First-principles data

HSE06 run on AsSb₃ in R3̄m, -1.5% equibiaxial strain in (0001) finished: theoretical band gap Eg = 0.00 eV
PBE run on CNbTa in P3m1, +2.4% strain applied along the [11̄00] axis finished: theoretical band gap Eg = 0.00 eV